According to r2SCAN, Sc5ZrN4 (Cm) has an average surface energy of the equilibrium crystal shape of 1.44 J m-2, a dominant facet family's share of the equilibrium crystal shape (ECS) area of 64 %, a flatness of the Wulff construction of 1.01, a degree of elongation of the equilibrium particle shape of 1.02 and a formation energy at a particle size of 5 nm of -1.533 eV atom⁻¹.
According to r2SCAN+rVV10, Sc3MgAl (Cmcm) has an average surface energy of the equilibrium crystal shape of 1.445 J m-2, a dominant facet family's share of the equilibrium crystal shape (ECS) area of 28 %, a flatness of the Wulff construction of 1.02, a degree of elongation of the equilibrium particle shape of 1.03 and a formation energy at a particle size of 5 nm of 0.022 eV atom⁻¹.
According to rev-vdW-DF2, δ-Sb2Te has an average surface energy of the equilibrium crystal shape of 0.37 J m-2, a dominant facet family's share of the equilibrium crystal shape (ECS) area of 36 %, a flatness of the Wulff construction of 1.86, a degree of elongation of the equilibrium particle shape of 1, a degree of sphericity of the equilibrium crystal habit of 0.87 and a formation energy at a particle size of 5 nm of 0.045 eV atom⁻¹.
According to r2SCAN, Sr3Ga2O6 (R-3c) (remark: with most of the surface rearranged) has an average surface energy of the equilibrium crystal shape of 1.05 J m-2, a dominant facet family's share of the equilibrium crystal shape (ECS) area of 30 %, a flatness of the Wulff construction of 1.012, a degree of elongation of the equilibrium particle shape of 1, a degree of sphericity of the equilibrium crystal habit of 0.95 and a formation energy at a particle size of 5 nm of -2.509 eV atom⁻¹.